Q: What does r²SCAN give for luzonite-type InGa<sub>3</sub>P<sub>4</sub>?
A: The E<sub>f</sub> is -0.46 eV atom⁻¹.

Task: estimate the HSE06 result for Ge on Al's site next to Ge on Al's site in alpha-Al2O3 (R-3c).
Answer: total magnetization for charge state q = +2 0 μ_B, total magnetization for charge state q = 0 0 μ_B and total magnetization for charge state q = -2 0 μ_B